Simulation summary

Compound & Symmetry & System & Functional & Remark & Result \\
\hline
CH$_{2}$CHCH$_{2}$ adsorbed on Si-terminated PtSi(011) (axes b < a < c) & - & - & optB88-vdW//rev-vdW-DF2 & the same calculation in rev-vdW-DF2 missed its lab check & formation energy relative to CH$_{4}$(g) and H$_{2}$(g) 1.76 eV \\
the gas-phase dissociative ionization e⁻ + SnF(NH2)2 → Sn(NH2)2⁺ + F + 2 e⁻ & - & - & CCSD(T)//ωB97X-D3(BJ) & not checked against measurements & 0 K thermochemical limit for the reaction 11.66 eV \\
solid In2(OtBu)6 & - & molecular crystal, space group P-1, 1 formula unit per primitive cell, an ordered model of a disordered crystal & rev-vdW-DF2 & this method missed its lab check on differences between like compounds; melting and decomposition are ignored; this method overstates metal-organics' vapor pressures, on average over tenfold; a very soft mode may overstate the entropy and pressure; this functional's sublimation energies depend on the pseudopotentials & vapour pressure at 25 °C expressed as log₁₀(p/Pa) -5.9; vapour pressure at 125 °C expressed as log₁₀(p/Pa) 0.4; vapour pressure at 175 °C expressed as log₁₀(p/Pa) 2.5; vapour pressure at 225 °C expressed as log₁₀(p/Pa) 4.1; sublimation point at 1 Torr 439 K \\
ZnInGaO$_{4}$ (indium gallium zinc oxide) & #160 & Si$_{\mathrm{Ga}}$, ordered cell, q = +1, no phonon-electron scattering, n$_{def}$ = 1e20 cm⁻³, isotropic average & r²SCAN + T-matrix and Boltzmann transport & this method missed its lab check on dopants that give free carriers; the defect's scattering is probably a little low; the real, disordered material conducts heat much less well & lattice thermal conductivity (LTC) at T = 200 K 40.0 W m⁻¹ K⁻¹; lattice thermal conductivity (LTC) at T = 400 K 16.5 W m⁻¹ K⁻¹; lattice thermal conductivity (LTC) at T = 600 K 10.5 W m⁻¹ K⁻¹ \\
amorphous In-Ga-Zn oxide (In:Ga:Zn = 2:1:2) & - & O atom (bonded to 2 Ga and 1 Zn; 3.91 Å from the defect) at interstitial H (charge -1; as H on metal; nearest metals Ga at 1.6 Å, Ga at 2.1 Å, Zn at 2.9 Å, Ga at 3.2 Å and Ga at 3.2 Å) & r²SCAN & not checked against measurements; a learned potential made the glass; usually not the lowest form at this charge; without the cell's charged background, about 0.2 eV higher per unit of positive charge; with the core hole its sign may differ & initial-state oxygen 1s core-electron binding energy minus its mean value in the film without defects -0.16 eV; O 1s binding energy shift without final-state effects, relative to the same atom in the absence of the defect 0.14 eV \\
reaction Al(CH3CH(CH3)O)(CH3)* → Al(CH3CH(CH3)O)* + CH3* on Al-terminated γ-TiAl(110) & - & - & harmonic transition-state theory on optB88-vdW//rev-vdW-DF2 & the same calculation in rev-vdW-DF2 missed its lab check on barriers & 200 °C forward rate constant, log10(k/s⁻¹) 2.6; 300 °C forward rate constant, log10(k/s⁻¹) 4.4; 400 °C forward rate constant, log10(k/s⁻¹) 5.7; log10(k$_{rev}$/s⁻¹) at 300 °C, per site at unit coverages 11.0 \\
hydroxylated α-Al2O3(0001), with 15.3 bridging OH per nm² & - & surface O atom (bonded to H and 2 Al, and to Hf of the adsorbate; donating 2 H bonds to O; level with the adsorbate-free surface's top heavy atom; one of 3 alike) beside intact adsorbed HfCl4, coverage 0.73 per nm² & r²SCAN+rVV10 & - & internuclear distance of the oxygen-hydrogen bond 0.99 Å; shortest O–Al bond length 1.90 Å; longest O–Al bond 2.00 Å; surface–adsorbate O–Hf bond length 2.25 Å; d$_{min}$(H···O) as H-bond donor 2.01 Å \\
Ir(EtCp)(cod) adsorbed on Ir(211) & - & cod: 1,5-cyclooctadiene & optB88-vdW//rev-vdW-DF2 & the same calculation in rev-vdW-DF2 missed its lab check & chemisorption or physisorption energy (negative if bound) -4.16 eV; reaction energy of formation from solid iridium, gaseous CH$_{4}$ and gaseous H$_{2}$ 11.21 eV \\
the reaction Ru(C2H5)Cp(CO)2* → Ru(C2H4)Cp(CO)2* + H* on Ru(10-11) & - & - & harmonic transition-state theory on r²SCAN+rVV10//rev-vdW-DF2 & the same calculation in rev-vdW-DF2 missed its lab check on barriers & 200 °C forward rate constant, log10(k/s⁻¹) 8.6; 300 °C forward rate constant, log10(k/s⁻¹) 9.2; 400 °C forward rate constant, log10(k/s⁻¹) 9.7; log10 of the reactive sticking coefficient at 300 °C 0.0 \\
wurtzite-structure Al$_{0.67}$Sc$_{0.33}$N with 16.7% of its cation sites occupied by B & - & film orientation (0001), -2% biaxial strain, Al$_{24}$Sc$_{16}$B$_{8}$N$_{48}$ simulation cell, one quasi-random structure & r²SCAN+rVV10 & - & mean Z*$_{⊥}$(Al), perpendicular to c 2.63 e; mean c-axis Born effective charge of Al 2.76 e; mean Z*$_{⊥}$(Sc), perpendicular to c 3.21 e; mean c-axis Born effective charge of Sc 3.32 e; mean Z*$_{⊥}$(B), perpendicular to c 2.52 e; mean c-axis Born effective charge of B 2.17 e \\
B3-type AlN with Gd at 41.7% cation-site occupancy & - & σ = 0, single SQS configuration, Al$_{28}$Gd$_{20}$N$_{48}$ & r²SCAN+rVV10 & - & Al effective coordination number 3.9; average length of bonds to Al 1.926 Å; Gd effective coordination number 4.0; average length of bonds to Gd 2.272 Å; N effective coordination number 3.2; average length of bonds to N 1.987 Å \\
HfZrO$_{4}$ (HZO) & #7 & V$_{\mathrm{Zr}}$–V$_{\mathrm{O}}$, polar orthorhombic phase, Hf and Zr in alternate (001) planes, charge -3, spin 1/2, on the O site with 1 Hf and 2 Zr at a mean 2.11 Å, about C1 symmetry, nucleus: O with 1 Zr at 1.92 Å and 1 Hf at 2.00 Å, 4.85 Å from the atom with the most spin & r²SCAN on HSE06 geometries & - & C$_{Q}$(¹⁷O) -0.87 MHz; local spin population from Voronoi analysis 0.034 electrons \\
clean Mo(110) & - & Hf atom (bonded to 4 F, and to Mo of the surface) of intact adsorbed HfF4, adsorbate coverage of 0.89 per nm² & RPBE ΔSCF on r²SCAN+rVV10 geometries & its lab check passed, but had no case like this; its calibration, in a metal, may not carry over; less sure for a transition metal in a compound & Hf 4f7/2 binding energy (referenced to the Fermi level, calibrated to one measured line) 15.68 eV \\
O dangling bond (backed by one Si) near the interface of SiO2 on Si0.75Ge0.25(001) strained to Si & - & 5.3 Å into the amorphous SiO2 from interface 1, total charge 0, reaction: O-H + H′2 → O-H′ + HH′ & HISS & one path at one site in one model; the products have a lower arrangement; the same calculation in HSE06 missed its lab check & energy of the final state with respect to the neutral passivated site alone and a free H$_{2}$ molecule 0.05 eV \\
α-cristobalite SiO$_{2}$(101) slab with single (Q3) silanols at a coverage of 4.9 nm⁻² & - & N atom (in a molecule with no bond to the surface; bonded to H, C and N; donating an H bond to O) of intact adsorbed 1,2,4-triazole, adsorbate coverage of 0.61 per nm² & r²SCAN ΔSCF on r²SCAN+rVV10 geometries & its lab check passed, but had no case like this & N 1s core ionization energy (relative to the vacuum level of the surface with no adsorbate, calibrated using one experimental peak) 407.58 eV \\
N-for-O substitution in amorphous Ga-Zn oxide with 1 Ga to every 1 Zn & - & at an O site with original bond lengths of 1.84 and 1.86 Å (Ga–O) and 1.94 Å (Zn–O) & r²SCAN & a learned potential made the glass; not checked against measurements, and a related check on crystals missed; a single hole may be bound too weakly; one site in one model & donor ionization energy (+1/0) 1.29 eV; (0/-1) defect level below the bottom of the conduction band 0.42 eV; (+1/0) defect level above the top of the valence band 0.05 eV; acceptor ionization energy (0/-1) 0.91 eV \\